Computed values

We ran CCSD(T)//ωB97X-D3(BJ) on the gas-phase dipolar dissociation e⁻ + Sc(SH) → Sc⁺ + SH⁻ + e⁻ (remark: not checked against measurements; a ground state's spin is unsure) and found that its reaction threshold energy from thermochemistry at 0 K is 7.49 eV.
When the gas-phase ion-pair formation e⁻ + HfCp2(OMe) → HfCp(OMe)⁺ + Cp⁻ + e⁻ is calculated with PBE0-D3(BJ)//ωB97X-D3(BJ) (remark: not checked against measurements), the reaction threshold energy from thermochemistry at 0 K is 8.42 eV.
We ran CCSD(T)//ωB97X-D3(BJ) on the gas-phase dissociative ionization e⁻ + AlMe(NMe2) → AlMe⁺ + NMe2 + 2 e⁻ (remark: not checked against measurements) and found that its reaction threshold energy from thermochemistry at 0 K is 10.25 eV.
When the gas-phase dissociative electron attachment e⁻ + Zn(CH2Ph)Cl → ZnCl⁻ + CH2Ph is calculated with ωB97M-V//ωB97X-D3(BJ) (remark: not checked against measurements), the reaction threshold energy from thermochemistry at 0 K is 0.48 eV.
We ran PBE0-D3(BJ)//ωB97X-D3(BJ) on the gas-phase dissociative ionization e⁻ + IMe → C4H5N2 (SMILES C[N+]1=[C-][N]C=C1) + CH3⁺ + 2 e⁻ (parent molecule: 1,3-dimethylimidazol-2-ylidene) and found that its reaction threshold energy from thermochemistry at 0 K is 13.12 eV.
We ran PBE0-D3(BJ)//ωB97X-D3(BJ) on the reaction TaCl5(NH3)(g) + e⁻ → TaCl4(NH3)(g) + Cl⁻(g) (remark: not checked against measurements) and found that its reaction threshold energy from thermochemistry at 0 K is 0.24 eV.
We ran ωB97M-V//ωB97X-D3(BJ) on the gas-phase dissociative ionization e⁻ + ZnHPh → ZnH⁺ + Ph + 2 e⁻ (remark: not checked against measurements) and found that its reaction threshold energy from thermochemistry at 0 K is 11.35 eV.
We ran B2GP-PLYP-D3(BJ)//ωB97X-D3(BJ) on the gas-phase dissociative ionization e⁻ + AlCl2(hfac) → AlCl(hfac)⁺ + Cl + 2 e⁻ (hfac: hexafluoroacetylacetonato) (remark: not checked against measurements) and found that its reaction threshold energy from thermochemistry at 0 K is 11.79 eV.
We ran r2SCAN-D4//ωB97X-D3(BJ) on the gas-phase dissociative ionization e⁻ + AlCl2(NMe3) → AlCl2⁺ + NMe3 + 2 e⁻ (remark: not checked against measurements) and found that its reaction threshold energy from thermochemistry at 0 K is 9.37 eV.
We ran PBE0-D3(BJ)//ωB97X-D3(BJ) on the reaction IrI4(g) + e⁻ → IrI3⁺(g) + I⁻(g) + e⁻ (remark: not checked against measurements; a ground state's spin is unsure) and found that its reaction threshold energy from thermochemistry at 0 K is 7.06 eV.
We ran B2GP-PLYP-D3(BJ)//ωB97X-D3(BJ) on the gas-phase dissociative electron attachment e⁻ + SiCl3(acac) → SiCl3 + acac⁻ (acac: acetylacetonato) (remark: not checked against measurements) and found that its reaction threshold energy from thermochemistry at 0 K is 1.41 eV.
We ran r2SCAN-D4//ωB97X-D3(BJ) on the reaction SbOBr(g) + e⁻ → SbBr(g) + O⁻(g) (remark: not checked against measurements) and found that its reaction threshold energy from thermochemistry at 0 K is 2.98 eV.